Crystal & Method & d(Zr–C) at the transition state for the bond being cleaved [angstrom] & Magnitude of the TS imaginary frequency with the slab atoms held fixed [cm⁻¹] & ZPE correction to Ea,fwd [eV] \\
\hline
reaction Zr(cyclo[CCHCHCHCH])Cl3* → ZrCl3* + cyclo[CCHCHCHCH]* on Al-terminated D023-ZrAl3(110) & rev-vdW-DF2 & 4.09 & 33 & -0.05 \\